Calculated properties

PBEsol gives LuSc$_{5}$IrO$_{12}$ (P1) a speed of sound (longitudinal, polycrystalline) of 6.700 km s⁻¹, an isotropic aggregate V$_{S}$ of 3.521 km s⁻¹ and a Debye temperature from elastic constants of 520.7 K.